{"compound": "tetragonal germanium dioxide", "system": "germanium-site mercury (Hg_Ge), charge 0, spin 1, about D2h symmetry, nucleus: Ge with 6 O at 1.84 to 1.93 Å, 2.95 Å from the atom with the most spin, mean of 2 alike", "method": "HSE06", "nuclear quadrupole coupling constant CQ of ⁷³Ge [MHz]": -28.0, "EFG asymmetry parameter η": 0.30, "spin density integrated over the atom's Voronoi cell [electrons]": -0.003, "Ns↑ − Ns↓ in the atom's PAW sphere [electrons]": -0.004, "local p-channel spin population (PAW-sphere projection) [electrons]": -0.003, "atomic d spin population ρd (PAW sphere) [electrons]": 0.001}